Simulation summary

r2SCAN ΔSCF run on rutile GeO2, complex formed by As incorporated on the Ge sublattice and Si incorporated on the Ge sublattice, charge -1, atom: As with 6 O at 2.02 to 2.05 Å, part of the defect (remark: such values missed their lab check) finished: As 3d core-level binding energy shift relative to substitutional As on the Ge site in charge state +1 = -2.85 eV, initial-state term of ΔE_B(As 3d) (reference: As on the Ge site, defect charge +1) = -3.15 eV, final-state relaxation contribution to the As 3d BE shift (reference: As on the Ge sublattice at charge +1) = 0.30 eV